First-principles data

C at the coincidence interface between Ru(0001) and β-Si3N4(0001), one solute per 1.58 nm² of interface, lattice-matched at 25:3 surface cells with a 30° twist, mismatch strain of 2.6% and 2.6% taken up by Si3N4 / GGA-PBEsol (remark: the same calculation in r2SCAN missed its lab check; an idealized interface, with no sites tried inside the Si3N4) / Rice-Wang change in cleavage work per impurity atom (negative when embrittling), impurity left on the Ru side of the cleaved interface: -0.44 eV
W-substituted HfO2 in the antipolar orthorhombic Pbca structure with 6.25% dopant and 3.12% compensating vacancies, both on the cation sublattice, no applied stress, one SQS realization with cell contents Hf29W2O64 / HSE06 on r2SCAN+rVV10 geometries (remark: not checked against measurements) / energy relative to the polar orthorhombic Pca2_1 phase: -5.3 meV per formula unit
parallel bilayer of WS2 on MoS2 with its upper layer shifted 5/12 of the cell's long diagonal from AbA AbA stacking, sites lettered from the bottom, anions in capitals, strained to a common lattice, AbA BcB is at 1/3 / r2SCAN+rVV10 (remark: not checked against measurements) / relative energy with respect to AbA BcB stacking: 7.90 meV per unit cell / d_int (distance between the layers' facing atomic planes): 3.184 Å / electrostatic potential offset between vacuum plateaus (top minus bottom): -5.0 mV
Si(100)-(2×1), with one OH and one H on each dimer, and every OH on the same side of the row, C atom (in C11H24N3Zr; bonded to H, 2 C and Zr; one of 5 alike) of reacted ZrCp(NMe2)3 (turned into C11H24N3Zr (with H from the slab, on O)), coverage 0.85 per nm² / r2SCAN+rVV10 (remark: other products may be lower) / bonded C–H distance: 1.08 Å / bond length d(C-C): 1.41 Å / bonded C–Zr distance: 2.52 Å / vertical position with respect to the top non-H surface atom prior to adsorption: 2.8 Å
amorphous In-Ga-Zn-O (In:Ga:Zn = 2:1:3), O atom (bonded to 2 In and 1 Ga; to 3 In and 1 Ga without the defect; 3.45 Å from the defect) at an O vacancy holding one H (charge +1; as H on metal; the missing O was bonded to 1 In and 2 Zn; nearest metals Zn at 2.0 Å, Zn at 2.2 Å, In at 2.5 Å, Zn at 3.0 Å and In at 3.1 Å) / HSE06 on r2SCAN geometries (remark: such values missed their lab check; a learned potential made the glass) / ¹⁷O quadrupole coupling constant (C_Q): -3.31 MHz
amorphous In-Ga-Zn-O (In:Ga:Zn = 10:1:1), O vacancy (charge +1; the missing O was bonded to 3 In; nearest metals In at 2.0 Å, In at 2.2 Å, In at 2.3 Å, In at 3.1 Å and In at 3.6 Å) / HSE06 hybrid DFT (remark: not checked against measurements; a learned potential made the glass; it may ionize in a larger cell) / Eq − ½(E_(q−1) + E_(q+1)) (> 0: charge state q never stable): 0.62 eV
bare Ru(0001) surface, HCOOH adsorbed, 1.01 nm² supercell / optB88-vdW//r2SCAN+rVV10 (remark: not checked against measurements) / molecular E_ads, negative for exothermic adsorption: -0.84 eV
the gas-phase dissociation ZrCl3(OCH2CF3)⁻ → ZrCl2(OCH2CF3)⁻ + Cl / ωB97M-V//ωB97X-D3(BJ) (remark: not checked against measurements) / energy change on dissociation at 0 K: 5.10 eV
Rh(EtCp)(chd)/purge/N2H4/purge sequence for thermal Rh ALD on Rh(111), doses: 10 Pa for 2 s then 100 Pa for 10 s, with 5 s purges, chd: 1,3-cyclohexadiene / a mean-field microkinetic model on rev-vdW-DF2 (worse than guessing on published processes) (remark: this model missed its lab check; the model has no sink for the precursor's carbon, so any that stays limits growth; no sign that the precursor is stable; rests on which adsorbates are assumed to crowd each other; the precursor may go on decomposing, so the real window may end far lower; the film may be impure) / T_max of the ALD window (temperature scan from 50 to 400 °C): 400 °C
diffusion of the Al vacancy along the metastable form of the coincidence interface of Al3Sc(111) with N-terminated wurtzite AlN(000-1), domain-matched at 4:13 surface unit cells, 13.9° twist, AlN carrying strains of 3.2% and 3.2% / r2SCAN meta-GGA (remark: this method missed its lab check; an idealized interface; the clean interface may be only metastable) / segregation energy of the defect from the Al3Sc lattice interior (negative = trapped at the boundary): -1.17 eV
α-cristobalite SiO2(101) surface with 4.9 single silanol groups per nm², Hf atom (in C12H34HfN4; bonded to 4 N, and to O of the surface) of reacted Hf(NEtMe)4 (turned into C12H34HfN4 (with H2 from the slab, on O)), coverage 0.61 × 10¹⁴ cm⁻² / HSE06 ΔSCF on r2SCAN+rVV10 geometries (remark: its lab check passed, but had no case like this; its calibration, in a metal, may not carry over; other products may be lower; less sure for a transition metal in a compound) / Hf 4f7/2 BE (vs. E_vac of the adsorbate-free surface, one-point calibration to experiment): 21.92 eV
free pair of neutral zinc and cadmium atoms, lowest-lying state found, central collision (b = 0), energy in the centre-of-mass frame / scalar-relativistic Hartree-Fock (remark: not checked against measurements) / distance of closest approach r0 at E = 1000 eV: 0.624 Å / distance of closest approach r0 at E = 3000 eV: 0.4516 Å
a-InGaZnO4 obtained at a quenching rate of 3 K ps⁻¹, Ga atom (bonded to 4 O at 1.81 to 1.86 Å), pristine structure from quench run 4 / LAK on r2SCAN geometries (remark: such values missed their lab check; a learned potential made the glass) / ⁷¹Ga QCC (C_Q): -14.7 MHz
gaseous Mo(N(CH3)2)3(OSiH3) / ωB97M-V//ωB97X-D3(BJ) / S–T gap (E_triplet − E_singlet): 27.2 kJ/mol
otherwise Cl-covered Ge(001)-2×1, reaction SiH4(g) → SiH3* + H* (dissociative adsorption) at the two atoms of one dimer (bare Ge and bare Ge), 2.56 nm² cell / HSE06-D3(BJ)//r2SCAN+rVV10 (remark: not checked against measurements; the adsorbed state is at another site) / precursor-state adsorption energy before reaction (negative = bound): -0.82 eV
H2S adsorbed on TiN(111) with a full monolayer of O at the next N lattice sites and 1/3 ML H bonded to the O, associative (non-dissociative) adsorption at 1.08 nm⁻² / r2SCAN+rVV10 (remark: not checked against measurements; an idealized termination) / Ead (negative values indicate attraction to the surface): -0.50 eV
cubic diamond (C), V_C-B_C associate, charge -1, spin 1, about C3v symmetry, nucleus: C with 4 C at 1.51 to 1.56 Å, 1.51 Å from the atom with the most spin, mean of 3 alike / PBEsol on HSE06 geometries / carbon-13 contact hyperfine coupling: -6.98 MHz / dipolar ¹³C hyperfine coupling constant T (A∥ = a_iso + 2T): 0.68 MHz / spin density integrated over the atom's Voronoi cell: 0.000 electrons
3C-GaP, Si_i center, +2 charge state, 1 × 10²⁰ defects per cm³, at 300 K within the relaxation time approximation, excluding scattering by free carriers / HSE06 (partly with r2SCAN force constants) + T-matrix and Boltzmann transport (remark: the same calculation in r2SCAN missed its lab check on dopants that give free carriers; the defect's scattering is probably a little low; from a small supercell, whose images affect the defect strongly) / frequency below which phonons carry 50% of the heat: 1.7 THz / phonon mean free path at 50% cumulative thermal conductivity: 790 nm
amorphous Si3N4 with 4.3 NH2 and 4.3 NH per nm², reaction N-H* + Mo(NtBu)2(NMe2)2 → N-Mo(NtBu)2(NMe2)* + HNMe2 (Mo(NtBu)2(NMe2)2 = bis(tert-butylimido)bis(dimethylamido)molybdenum) at a full inhibitor layer of acetylacetone (enol) (bound by Hacac + NH2* → C5H7O2* + NH3; 3.4 per nm²), less one molecule per cell,, 1.16 nm² cell / rev-vdW-DF2//r2SCAN+rVV10 (remark: not checked against measurements; from a constrained structure, not a true saddle; its edge-sharing tetrahedra may be unusually reactive; one patch of a glass that a learned potential made; the slab has a lower form) / ETS − E(separated reactants): 2.65 eV / shift of the transition-state energy by the inhibitor, inhibited less uninhibited surface, each at its best site: 2.87 eV
amorphous In-Ga oxide (In:Ga = 1:1), 11 non-hydroxyl O atoms (those within 4 Å of the defect) at interstitial H (charge -1; as a hydroxyl; nearest metals Ga at 2.5 Å, In at 2.7 Å, Ga at 2.8 Å, In at 3.1 Å and Ga at 3.3 Å) / r2SCAN meta-GGA (remark: not checked against measurements; a learned potential made the glass; it may ionize in a larger cell; metals trap two of the electrons, and in HSE06 such forms are almost never as stable as charge +1; includes a lasting rearrangement of the glass; without the cell's charged background, about 0.2 eV higher per unit of positive charge) / mean initial-state O 1s core-level shift (CLS) in binding energy vs. the same atoms without the defect: -0.13 eV
third intermediate in the aqueous cleavage of the In-O bond of In(OH)2(H2O)-OZn(OH)(H2O)2 (a cluster model of an oxide of In, Ga, Zn or Sn, such as IGZO or ITO) by HF2⁻, 3 further explicit waters, etchant at 1 mol/L, a path on which the metal first binds the new group; at this point: with the bond whole and a new group other than water on the metal / B3LYP-D4/C-PCM / r(In–O_leaving): 2.442 Å
planar-constrained hexagonal h-AlN with 16.7% of the cations replaced by Sc, epitaxially strained to the (0001) plane of the wurtzite phase at 0% biaxial strain, single Al40Sc8N48 SQS / r2SCAN+rVV10 / average AIM (Bader) charge of Al: 2.52 e / average AIM (Bader) charge of Sc: 1.85 e / average AIM (Bader) charge of N: -2.41 e
Sn in place of one Ti atom 4.7 Å below the Si-terminated C54-TiSi2(111) surface, axes a < b < c / rev-vdW-DF2 (remark: the clean surface is partly reconstructed) / signed vertical distance of Sn above the clean slab's top atoms: -4.80 Å / Sn displacement from the ideal lattice site: 0.11 Å / distance from the tin atom to its nearest silicon neighbor: 2.66 Å / distance from the tin atom to its nearest titanium neighbor: 3.10 Å / Bader charge on Sn: 0.18 e / maximum relaxation distance of any host atom: 0.32 Å
Ba-substituted polar orthorhombic ZrO2 with Ba on 3.12% of cation sites and 1.56% of the O sites vacant to compensate it, (111) film, in-plane biaxial strain -3%, a single quasi-random Zr31BaO63 configuration / r2SCAN+rVV10 / mass density: 6.252 g cm⁻³ / effective polar phonon frequency: 314 cm⁻¹